{"compound": "W2Ni", "space_group": "I4/mcm", "method": "HSE", "calculated band gap Eg [eV]": 0.00}